Calculated properties

With r2SCAN+U, we obtain for MgFeGe₂O₆ (C2/c, no. 15) (at 300 K) a κL along a in a single 100 nm grain of 5.4 W/mK, a single-grain lattice thermal conductivity κl (b axis, 100 nm grain) of 4.8 W/mK and an intragranular κ_lat along the c axis (grain size 100 nm) of 7.7 W/mK.
With r2SCAN+rVV10, we obtain for Na3Y2ScSe6 (C2/m) (at 600 K) a κL along a in a single 100 nm grain of 1.9 W/mK, a single-grain lattice thermal conductivity κl (b axis, 100 nm grain) of 1.8 W/mK and an intragranular κ_lat along the c axis (grain size 100 nm) of 0.92 W/mK.
Calculations on AuF (gold(I) fluoride) (P2₁/m, no. 11) (at 600 K) with r2SCAN+rVV10 yield a κL along a in a single 100 nm grain of 0.86 W/mK, a single-grain lattice thermal conductivity κl (b axis, 100 nm grain) of 8.9 W/mK and an intragranular κ_lat along the c axis (grain size 100 nm) of 1.4 W/mK.
Calculations on MnOSe (Pnma, no. 62) (at 300 K) with r2SCAN+rVV10 yield a κL along a in a single 100 nm grain of 18 W/mK, a single-grain lattice thermal conductivity κl (b axis, 100 nm grain) of 24 W/mK and an intragranular κ_lat along the c axis (grain size 100 nm) of 1.1 W/mK.